When the 99Ru Mössbauer spectrum of Ru2TaIn [P4/mmm] is calculated with r2SCAN, the isomer shift at Ru nuclei with respect to a metallic Ru absorber is -0.36 mm/s, the Ru quadrupole coupling constant is -0.30 mm/s, the V$_{zz}$ at the Ru nucleus is -3.90 ×10²¹ V/m² and the EFG asymmetry (Ru) is 0.00. We ran r2SCAN on the 99Ru Mössbauer parameters of Hf$_{5}$Fe$_{4}$Ru [P4/mmm] and found that its isomer shift at Ru nuclei with respect to a metallic Ru absorber is -0.04 mm/s, its Ru quadrupole coupling constant is 0.07 mm/s, its V$_{zz}$ at the Ru nucleus is 0.85 ×10²¹ V/m² and its EFG asymmetry (Ru) is 0.00. We ran r2SCAN on the 99Ru Mössbauer parameters of ScRuRhSi [F$\bar{4}$3m] and found that its isomer shift at Ru nuclei with respect to a metallic Ru absorber is -0.54 mm/s and its Ru quadrupole coupling constant is 0.00 mm/s. When the 99Ru Mössbauer parameters of Co$_{2}$RuIr$_{2}$ [P$\bar{3}$m1] is calculated with r2SCAN, the isomer shift at Ru nuclei with respect to a metallic Ru absorber is -0.07 mm/s, the Ru quadrupole coupling constant is 0.04 mm/s, the V$_{zz}$ at the Ru nucleus is 0.58 ×10²¹ V/m² and the EFG asymmetry (Ru) is 0.00. When the 99Ru Mössbauer parameters of TiMnRuIr [F$\bar{4}$3m] is calculated with r2SCAN, the isomer shift at Ru nuclei with respect to a metallic Ru absorber is -0.20 mm/s, the Ru quadrupole coupling constant is 0.12 mm/s, the V$_{zz}$ at the Ru nucleus is 1.51 ×10²¹ V/m² and the EFG asymmetry (Ru) is 0.00. When the 99Ru Mössbauer parameters of Y$_{2}$MgRu$_{2}$ [P4/mbm] is calculated with r2SCAN, the isomer shift at Ru nuclei with respect to a metallic Ru absorber is 0.00 mm/s, the Ru quadrupole coupling constant is 0.44 mm/s, the V$_{zz}$ at the Ru nucleus is 5.62 ×10²¹ V/m² and the EFG asymmetry (Ru) is 0.93. When the 99Ru Mössbauer parameters of Y$_{2}$Ru$_{2}$CP$_{2}$ [C2/m] is calculated with r2SCAN, the isomer shift at Ru nuclei with respect to a metallic Ru absorber is -0.19 mm/s, the Ru quadrupole coupling constant is -0.27 mm/s, the V$_{zz}$ at the Ru nucleus is -3.45 ×10²¹ V/m² and the EFG asymmetry (Ru) is 0.38. When the 99Ru Mössbauer parameters of Ta$_{3}$Fe$_{2}$Ru [P4/mmm] is calculated with r2SCAN, the isomer shift at Ru nuclei with respect to a metallic Ru absorber is 0.03 mm/s, the Ru quadrupole coupling constant is -0.09 mm/s, the V$_{zz}$ at the Ru nucleus is -1.19 ×10²¹ V/m² and the EFG asymmetry (Ru) is 0.00.